Calculated properties

## tetragonal Nb2MoAl (P4_2/mmc, No. 131), on the lattice of V2MoAl
GGA-PBEsol results
density of states within about 0.2 eV of the Fermi energy: 0.971 states/eV per atom